Simulation summary

| Crystal | Space group | Case | Theory | Remark | Result |
|---|---|---|---|---|---|
| low-cristobalite gallium phosphate | - | hole-type charge carriers | HSE06 with spin–orbit coupling | The holes are so heavy that they may hop rather than move in bands, which the calculation assumes | S at carrier concentration 1e+18 cm⁻³ and T = 600 K 841 μV/K; S at carrier concentration 1e+19 cm⁻³ and T = 600 K 642 μV/K; S at carrier concentration 1e+20 cm⁻³ and T = 600 K 444 μV/K; S at carrier concentration 1e+21 cm⁻³ and T = 600 K 246 μV/K |
| Pt3Ba2O8 | No. 12 | hole-type charge carriers | r2SCAN with spin–orbit coupling | The undoped crystal's own electrons and holes change the coefficient by 10 μV/K or more up to 10¹⁸ per cm³ at 900 K, and the second set's often at heavier doping and lower temperature too. Those values hang on the gap, and on giving electrons and holes the same relaxation time. r2SCAN usually makes a gap too narrow. HSE06 gives these bands a gap of 2.56 eV | S at carrier concentration 1e+18 cm⁻³ and T = 600 K 703 μV/K; S at carrier concentration 1e+19 cm⁻³ and T = 600 K 504 μV/K; S at carrier concentration 1e+20 cm⁻³ and T = 600 K 307 μV/K; S at carrier concentration 1e+21 cm⁻³ and T = 600 K 119 μV/K |
| Ba6Te2Se3S | No. 12 | hole-type charge carriers | HSE06 with spin–orbit coupling | - | S at carrier concentration 1e+18 cm⁻³ and T = 600 K 572 μV/K; S at carrier concentration 1e+19 cm⁻³ and T = 600 K 377 μV/K; S at carrier concentration 1e+20 cm⁻³ and T = 600 K 199 μV/K; S at carrier concentration 1e+21 cm⁻³ and T = 600 K 76 μV/K |
| PtMgSr3O6 | No. 167 | hole-type charge carriers | r2SCAN with spin–orbit coupling | The holes are so heavy that they may hop rather than move in bands, which the calculation assumes | S at carrier concentration 1e+18 cm⁻³ and T = 600 K 784 μV/K; S at carrier concentration 1e+19 cm⁻³ and T = 600 K 586 μV/K; S at carrier concentration 1e+20 cm⁻³ and T = 600 K 387 μV/K; S at carrier concentration 1e+21 cm⁻³ and T = 600 K 184 μV/K |
| Y2(CN2)3 | C2/m | electrons | r2SCAN with spin–orbit coupling | - | S at carrier concentration 1e+18 cm⁻³ and T = 600 K -653 μV/K; S at carrier concentration 1e+19 cm⁻³ and T = 600 K -455 μV/K; S at carrier concentration 1e+20 cm⁻³ and T = 600 K -256 μV/K; S at carrier concentration 1e+21 cm⁻³ and T = 600 K -70 μV/K |
| AuLaBaO3 | No. 63 | conduction-band electrons | r2SCAN with spin–orbit coupling | - | S at carrier concentration 1e+18 cm⁻³ and T = 600 K -651 μV/K; S at carrier concentration 1e+19 cm⁻³ and T = 600 K -453 μV/K; S at carrier concentration 1e+20 cm⁻³ and T = 600 K -255 μV/K; S at carrier concentration 1e+21 cm⁻³ and T = 600 K -68 μV/K |
| TlPO4 | Cmcm | electrons | HSE06 with spin–orbit coupling | - | S at carrier concentration 1e+18 cm⁻³ and T = 600 K -446 μV/K; S at carrier concentration 1e+19 cm⁻³ and T = 600 K -252 μV/K; S at carrier concentration 1e+20 cm⁻³ and T = 600 K -93 μV/K |
| Sn3Se2S2 | No. 12 | hole-type charge carriers | HSE06 with spin–orbit coupling | - | S at carrier concentration 1e+18 cm⁻³ and T = 600 K 608 μV/K; S at carrier concentration 1e+19 cm⁻³ and T = 600 K 411 μV/K; S at carrier concentration 1e+20 cm⁻³ and T = 600 K 216 μV/K; S at carrier concentration 1e+21 cm⁻³ and T = 600 K 64 μV/K |
| VHfO4F | No. 12 | conduction-band electrons | r2SCAN with spin–orbit coupling | - | S at carrier concentration 1e+18 cm⁻³ and T = 600 K -665 μV/K; S at carrier concentration 1e+19 cm⁻³ and T = 600 K -467 μV/K; S at carrier concentration 1e+20 cm⁻³ and T = 600 K -272 μV/K; S at carrier concentration 1e+21 cm⁻³ and T = 600 K -104 μV/K |
| trirutile zinc tantalate | - | hole-type charge carriers | r2SCAN with spin–orbit coupling | - | S at carrier concentration 1e+18 cm⁻³ and T = 600 K 700 μV/K; S at carrier concentration 1e+19 cm⁻³ and T = 600 K 502 μV/K; S at carrier concentration 1e+20 cm⁻³ and T = 600 K 309 μV/K; S at carrier concentration 1e+21 cm⁻³ and T = 600 K 149 μV/K |
| GaCdNd | No. 189 | conduction-band electrons | HSE06 | - | S at carrier concentration 1e+18 cm⁻³ and T = 600 K -23 μV/K; S at carrier concentration 1e+19 cm⁻³ and T = 600 K -23 μV/K; S at carrier concentration 1e+20 cm⁻³ and T = 600 K -24 μV/K; S at carrier concentration 1e+21 cm⁻³ and T = 600 K -29 μV/K |
| PdLi2 | No. 191 | hole-type charge carriers | HSE06 with spin–orbit coupling | - | S at carrier concentration 1e+18 cm⁻³ and T = 600 K -6 μV/K; S at carrier concentration 1e+19 cm⁻³ and T = 600 K -6 μV/K; S at carrier concentration 1e+20 cm⁻³ and T = 600 K -6 μV/K; S at carrier concentration 1e+21 cm⁻³ and T = 600 K -6 μV/K |